First-principles data

* wurtzite AlN [P63mc], interstitial Ru, charge +2: HSE06 hybrid DFT on-site spring constant k_min of ruthenium in the most compliant direction 31.7 eV/Å², intermediate principal value of the onsite force-constant tensor Φ_ii of the ruthenium atom 43.3 eV/Å², on-site force constant of Ru along the stiffest direction 43.3 eV/Å²